r2SCAN+rVV10 with HSE06 band edges predicts that Ge substituting for Mo in 2H-molybdenum ditelluride in P63/mmc, #194 (remark: not converged with the cell's size) has a (0/-1) CTL above the VBM of 0.68 eV and a (0/-1) CTL below the CBM of 0.51 eV. ωB97X-D3(BJ) gives the homogeneous gas reaction in which HfF4 and BCl3 swap ligands to yield HfClF3 and BCl2F a r(Hf–Cl) for the bond formed in the first product of 2.34 angstrom, a Hf–Cl Mayer bond order in the first product (new bond) of 1.08, a Hirshfeld charge q(Hf) in the first product of 0.96 e, a newly formed B–F bond distance in product 2 of 1.32 angstrom, a Mayer bond index for the B-F bond formed in the second product of 1.27 and a charge on the boron centre in the second product by Hirshfeld partitioning of 0.25 e. r2SCAN gives a Zn atom (bonded to 4 O; 3.36 Å from the defect) at an O vacancy with one H 2.0 Å away (charge -1; as H on metal; the missing O was bonded to 1 In, 1 Ga and 1 Zn; the metals nearest to the vacant site are Zn at 1.6 Å, Ga at 1.7 Å, In at 2.3 Å, Zn at 3.4 Å and In at 3.4 Å) in a-In–Ga–Zn–O with cation ratio In:Ga:Zn = 5:1:6 (remark: such values missed their lab check; a learned potential made the glass; it may ionize in a larger cell; metals trap two of the electrons, and in HSE06 such forms are almost never as stable as charge +1) a ⁶⁷Zn quadrupole coupling C_Q (eQV_zz/h) of 41.0 MHz and an EFG asymmetry parameter η of 0.63. r2SCAN predicts that interstitial H near the Al2SiO5/GaN(0001) interface (1.8 Å into amorphous Al2SiO5 from interface 1 (Ga face, (0001), of GaN against Al2SiO5), bonded to 1 O at charge +1 and to 1 Si at charge -1, E_F at the GaN VBM, vs. H2 molecules) (remark: one site in one model; its depth differs with its charge; not checked against measurements) has a ΔE_f, charge state +1 of -1.99 eV. HSE06 on r2SCAN geometries predicts that an O atom (bonded to 3 In and 1 Zn; 3.55 Å from the defect) at an O vacancy (charge +2; the missing O was bonded to 3 In and 1 Zn; nearest metals Zn at 1.8 Å, In at 2.5 Å, In at 2.7 Å, In at 2.7 Å and Zn at 3.0 Å) in amorphous In-Zn mixed oxide with a molar In-to-Zn ratio of 1:1 (remark: such values missed their lab check; a learned potential made the glass; includes a lasting rearrangement of the glass) has a ¹⁷O NMR quadrupolar coupling parameter C_Q of -2.76 MHz. rev-vdW-DF2 predicts that the band of the antisymmetric Rh-O stretch of O bonded to three Rh (2 modes per cell) at the reacting site after the step OMe* → O* + CH3* (earlier: OMe is adsorbed alone) on Rh(111) (clean) (1.0 nm² surface cell) (remark: such values missed their lab check in r2SCAN+rVV10; the product may have lower forms) has an intensity-weighted harmonic frequency ΣI_iω_i/ΣI_i of 366 cm^-1. RPBE-D3//r2SCAN+rVV10 predicts that ZnEt2 adsorbed on hydroxylated α-Al2O3(0001), with 5.1 terminal OH and 5.1 bridging OH per nm² (coverage 0.73 per nm², intact) (remark: not checked against measurements) has an E_slab+ads − E_slab − E_ads,free of -0.62 eV. HSE06 gives Pb substituting for Si in alpha-quartz silica (charge -1, spin 1/2, about C1 symmetry, nucleus: O with 1 Si at 1.58 Å and 1 Pb at 2.13 Å, 2.13 Å from the atom with the most spin) (remark: the sign means little, as η is near 1) a ¹⁷O C_Q of 4.19 MHz and an EFG asymmetry parameter η of 0.90. PBEsol on HSE06 geometries predicts that the Fe–F complex (Fe(Ga)–F(i)) in hexagonal gallium nitride (charge -1, spin 5/2, about Cs symmetry, nucleus: Ga with 4 N at 1.91 to 1.95 Å, 3.2 Å from the atom with the most spin, mean of 2 alike) (remark: the isotropic part lacks core polarization) has a gallium-69 contact hyperfine constant of 7.03 MHz and a ⁶⁹Ga anisotropic hyperfine parameter b (A∥ = a + 2b) of 0.97 MHz. rev-vdW-DF2 gives the reaction Ru(chd)(CO)3* → Ru(chd)(CO)2* + CO* on Al-terminated RuAl(100) precovered with 22.3 Ru per nm² (1.61 nm² cell, chd: 1,3-cyclohexadiene) (remark: this method missed its lab check on clean surfaces' barriers; the barrier may be too high, as the path starts above the reactants' lowest state; the search may have missed a lower arrangement of the layer; it binds differently on the clean surface) a ΔE_a,app (covered − clean), with gas-phase reference states of -3.99 eV. harmonic transition-state theory on rev-vdW-DF2 gives the reaction SiH2Cl2* → SiHCl2* + H* on Co/Si-terminated CoSi(100) precovered with 13.7 Si per nm² (1.17 nm² cell) (remark: this method missed its lab check on clean surfaces' barriers) a log10 k_f(200 °C) in s⁻¹ of 8.1, a log10 k_f(300 °C) in s⁻¹ of 8.8, a log10 k_f(400 °C) in s⁻¹ of 9.3, a log₁₀(k_−1/s⁻¹), reverse step, per site with θ = 1 for each reacting adsorbate, T = 300 °C of 1.0 and a log10 of the probability of reaction per surface impingement from the gas at 300 °C of -3.6. DD-RSH-CAM predicts that interstitial N in Zn2SnO4 in P4122 (remark: a lower state may be missing; the host's gap may be too wide; this method missed its lab check) has a (+3/+2) CTL above the VBM of 2.01 eV, a (+3/+2) CTL below the CBM of 2.77 eV, a (+2/+1) CTL above the VBM of 2.70 eV, a (+2/+1) CTL below the CBM of 2.08 eV, a (+1/0) CTL above the VBM of 3.41 eV and a (+1/0) CTL below the CBM of 1.37 eV. DD-RSH-CAM predicts that Pd substituting for Cd in hexagonal cadmium sulfide (remark: less sure for a partly filled d or f shell) has a (+1/0) CTL above the VBM of 0.65 eV, a (+1/0) CTL below the CBM of 2.16 eV, a (0/-1) CTL above the VBM of 1.88 eV and a (0/-1) CTL below the CBM of 0.93 eV. r2SCAN+rVV10//rev-vdW-DF2 gives the reaction HfF4* + H* → HfF3* + HF* on Si-terminated HfSi(210) (axes b < c < a) (remark: the same calculation in rev-vdW-DF2 missed its lab check) an E_TS − E_IS, with the reactants adsorbed separately as the initial state of 2.34 eV. HSE06 on r2SCAN geometries gives an O atom (bonded to 2 In and 2 Zn; 3.16 Å from the defect) at an O vacancy with one H 3.6 Å away (charge -1; as H on metal; the missing O was bonded to 2 In and 2 Zn; the metals nearest to the vacant site are In at 1.8 Å, In at 2.1 Å, Zn at 2.3 Å, Zn at 2.4 Å and In at 3.5 Å) in amorphous In-Ga-Zn oxide (In:Ga:Zn = 1:1:4) (remark: such values missed their lab check; a learned potential made the glass; it may ionize in a larger cell; metals trap two of the electrons, and in HSE06 such forms are almost never as stable as charge +1) a ¹⁷O NMR quadrupolar coupling parameter C_Q of 2.80 MHz. r2SCAN gives AlSb (space group F-43m) doped with 2.7×10²⁰ cm⁻³ O occupying 1.56% of the Sb sublattice (periodic charge-neutral dopants, lattice of the undoped crystal from vdW-corrected r2SCAN (rVV10), site point group 3m, no spin-orbit coupling) (remark: not checked against measurements) an O-projected weight of the conduction-band edge of 0.2 % and a conduction band edge spin splitting (minority minus majority) of 0.012 eV.